monoclinic ZrTi2Sn2Se10 (C2/m), sheet, 1 layer by HSE06+D3(BJ) → EA 5.20 eV
cubic LaPt (Fm-3m) by r²SCAN → V/N 27.0 Å³ per atom
Ba2SnBi2 (P4/mbm), (100) surface, 8.4 Å film by r²SCAN → mean nearest-neighbour distance 3.280 Å, geometric slab thickness excluding atomic radii 6.753 Å, min. internuclear distance 3.018 Å
cubic PtGaSi (F-43m), Cu-for-Si substitution, 1 in 8 by r²SCAN → lattice parameter a 5.837 Å, ⟨d⟩ from the doped site to its 4 NNs 2.619 Å, lattice volume change on a per-atom basis -0.423 %
monoclinic Mg2CdTe3 (010) (Cc), 20.5 Å film by LDA (remark: doubtful: it includes the strain energy of another functional's geometry) → surface energy γ 0.38 J m⁻²
monoclinic Zr6NbMoC8 (C2/m), P-for-C substitution (site 2 of 4), 1 in 24 by r²SCAN (remark: doubtful: the cells may differ in a second way, such as a distortion that only some of them made, so their differences needn't come from the stated change) → D(E) averaged from about 0.4 eV below to about 0.4 eV above E_F 0.196 states/eV per atom
tetragonal Ti2MnPt2CuAl2 (P-4m2), Ge-for-Al substitution, 1 in 8 by rev-vdW-DF2 → D(E) averaged from about 0.4 eV below to about 0.4 eV above E_F 0.589 states/eV per atom
Heusler TiCu2Al, Cr-for-Ti substitution, 1 in 8 by PET-OMat-S (machine-learned potential) → substitution energy 1.30 eV
orthorhombic FeSc2Ge2 (Immm) by r²SCAN → lattice parameter a 3.914 Å, b-axis length 5.483 Å, cell length c 8.177 Å, mass density 5.508 g/cc, mean nearest-neighbour distance 2.577 Å, avg. distance from Ge to its 10 NNs 2.750 Å
tetragonal CaMgP (I4/mmm), Pb-for-Mg substitution, 1 in 10 by GGA-PBEsol → substitution energy 1.23 eV
H2CdO2 (Cm), Ag substituting for Cd, 1 in 6 by GGA-PBEsol → substitution energy 2.69 eV
ZnAl2O4 spinel, Bi-for-Al substitution, 1 in 8 by HSE → lattice parameter a 8.276 Å, ⟨d⟩ from the doped site to its 6 NNs 2.263 Å, lattice volume change on a per-atom basis 7.314 %
orthorhombic Sr2Ir2CuSi3 (Amm2) by GGA-PBEsol → D(E) averaged from about 0.4 eV below to about 0.4 eV above E_F 0.424 states/eV per atom
tetragonal PbC4O4 (I41/amd), neutral O self-interstitial, 36-atom cell by HSE → computed maximum bandgap in the neighbourhood of the Fermi energy 2.372 eV, computed gap between the highest occupied and lowest unoccupied levels 2.372 eV, total spin magnetic moment of the cell 2 Bohr magnetons, highest spin magnetic moment among all atomic sites 1.716 Bohr magnetons
tetragonal Ti2CrRh (110) (P4/mmm), 10.6 Å film by LDA → D(E) averaged from about 0.2 eV below to about 0.2 eV above E_F 1.115 states/eV per atom, spin polarisation in the vicinity of the Fermi level -4.59 %, highest spin magnetic moment among all atomic sites 1.306 Bohr magnetons
cubic MgRhNiIn (110) (F-43m), 4.4 Å film by r²SCAN → E_vac − E_F 3.96 eV